bare (110) face of molybdenum, reaction Mo(CO)6 → Mo(CO)5* + CO* at a full inhibitor layer of butanoic acid (bound by nPrCOOH → C4H7O* + O* + ½ H2; 3.9 per nm²), less one molecule per cell,, 1.54 nm² periodic slab, gas held at 10 Pa / transition-state theory on r2SCAN+rVV10 (remark: not checked against measurements; a higher saddle may lie on the way; from a constrained structure, not a true saddle; the product can fall back, so it assumes a further step that takes 1 s; with estimated vibrations) / log10 of the net rate per site in s⁻¹, ignoring competing reactions (150 °C): 2.6 / log10 of the net rate per site in s⁻¹, ignoring competing reactions (250 °C): -0.8 / log10 of the net rate per site in s⁻¹, ignoring competing reactions (350 °C): -3.1
disilicon dinitride oxide in Cmc2$_{1}$, no. 36, Sb dopant on a Si site (Sb$_{\mathrm{Si}}$), charge 0, spin 1/2, about C1 symmetry, nucleus: N with 2 Si at 1.71 to 1.72 Å and 1 Sb at 2.02 Å, 2.02 Å from the atom with the most spin / r2SCAN on HSE06 geometries (remark: in a test radical the isotropic part was over 25% off the all-electron value) / isotropic ¹⁴N hyperfine coupling a: 7.60 MHz / axial ¹⁴N hyperfine coupling b (A∥ = a + 2b): 1.06 MHz
amorphous oxide with a metal composition of In:Ga:Zn = 4:1:1, O atom (bonded to 2 In and 2 Zn; 3.85 Å from the defect) at interstitial H (charge -1; as a hydroxyl; nearest metals Ga at 2.3 Å, In at 2.4 Å, In at 2.6 Å, Zn at 2.7 Å and In at 2.7 Å) / LAK on r2SCAN geometries (remark: such values missed their lab check; a learned potential made the glass; metals trap two of the electrons, and in HSE06 such forms are almost never as stable as charge +1) / quadrupole coupling C_Q of ¹⁷O: 1.73 MHz
gas-phase dissociative electron attachment e⁻ + butyrolactone → C4H5O2⁻ (SMILES O=C1[CH]CCO1) + H, parent molecule: γ-butyrolactone / PBE0-D3(BJ)//ωB97X-D3(BJ) (remark: not checked against measurements) / thermochemical threshold energy at 0 K: 2.33 eV
H$_{2}$ as a molecular interstitial in an amorphous oxide with cation composition Ga:Zn = 1:5, E$_{F}$ at the CBM, relative to H$_{2}$ gas / HSE06 (relaxed in HSE06) (remark: a learned potential made the glass; not checked against measurements) / standard deviation over sites beside voids of the formation energy (charge 0, where H2 stays whole): 0.10 eV
nickel monosilicide in Pnma, no. 62, freestanding NW (wire axis ∥ [001], D = 1.07 nm), modeled as a periodic Ni$_{21}$Si$_{21}$ cell of 42 atoms / PBEsol on rescaled r2SCAN geometries (remark: partly reconstructed from the ideal cut) / density of states at the Fermi level: 0.484 states/(eV atom)
scission of chemisorbed SiH$_{2}$Cl$_{2}$ into adsorbed SiHCl$_{2}$ and adsorbed H on CsCl-type RuSi(110) with Ru/Si termination / optB88-vdW//rev-vdW-DF2 (remark: not checked against measurements) / reaction energy (each species adsorbed separately): -0.08 eV
antipolar Pbca phase of Hf$_{0.5}$Zr$_{0.5}$O$_{2}$ with 6.25% Ge substitution on the cation sublattice, epitaxially strained to the (111) plane of the polar phase at +2% biaxial strain, in its own lowest-energy orientation, single Hf$_{15}$Zr$_{15}$Ge$_{2}$O$_{64}$ SQS / PBEsol (remark: not checked against measurements) / shortest edge of the pseudocubic cell: 5.053 Å / middle edge of the pseudocubic cell: 5.074 Å / longest edge of the pseudocubic cell: 5.266 Å
third transition state for Si–Ge bond cleavage in SiH(GeH$_{3}$)$_{2}$-GeH$_{3}$ (SiGe cluster model) by HF in water, 3 further explicit waters, etchant at 1 mol/L, associative path; at this point: H transfer / B3LYP-D4/C-PCM / Si-Ge distance (bond to the leaving group): 3.923 Å / magnitude of the imaginary frequency: 730 cm-1
amorphous Si$_{3}$N$_{4}$ surface with 4.3 NH$_{2}$ nm⁻² and 4.3 NH nm⁻², (cyclopentadienyl)tris(dimethylamido)hafnium adsorbed on a full inhibitor layer of butylamine (bound by BuNH2 → C4H11N*; 1.7 per nm²), less one molecule per cell,, surface cell area 1.16 nm² / HSE06-D3(BJ)//r2SCAN+rVV10 (remark: not checked against measurements; one patch of a glass that a learned potential made; the slab has a lower form) / molecular adsorption energy (negative if bound): -1.27 eV
amorphous SiO2 with 4.1 OH per nm², MoO2Cl2 adsorbed on a full inhibitor layer of dichlorodimethylsilane (bound by SiMe2Cl2 + H* → SiC2H6Cl* + HCl; 2.8 per nm²), less one molecule per cell,, 1.45 nm² cell / transition-state theory on r2SCAN+rVV10 (remark: not checked against measurements; one patch of a glass that a learned potential made; the slab has a lower form; with estimated vibrations) / Arrhenius activation energy of molecular desorption (400 °C): 0.70 eV / log10 of the prefactor of molecular desorption in s⁻¹ (400 °C): 17.6 / log10 of the rate constant of molecular desorption in s⁻¹ (250 °C): 10.9 / log10 of the rate constant of molecular desorption in s⁻¹ (400 °C): 12.4
silver interstitial in amorphous Ru$_{50}$Ta$_{50}$, relaxation started from the biggest holes in the network, averaged over sites / r2SCAN (remark: this method missed its lab check; a learned potential made the glass; some hops end in hardly any well; single hops understate the barrier to diffusion) / barrier of the easiest single hop: 1.36 eV